formula; symmetry; case; functional; result
copper aluminum telluride; No. 26; carriers: electrons; PBEsol, with HSE06's band energies; "mobility of electrons along the most favourable axis, calculated with full matrix elements 690 cm²/Vs; electron weighted mobility μw (mobility × DOS mass^(3/2)) 150 cm²/Vs; electron momentum relaxation time 85 fs; n-type Seebeck coefficient magnitude predicted by that model for 10¹⁸ carriers/cm³ 360 uV/K; share of electron resistivity from LA and TA phonon scattering (nearest 5%) 10 %; m*_DOS (electrons, HSE06 bands) 0.43 m₀"
MgHf2N3; No. 62; -; r2SCAN meta-GGA; "smallest eigenvalue of the plasma frequency tensor 4.27 eV; intermediate-to-maximum principal plasma frequency ratio 0.74; flat-surface solar absorptance 45 %; daylight transmittance at a film thickness of 200 nm 3 %; −ε′/ε″ (555 nm) 0.00; R(555 nm) 30 %"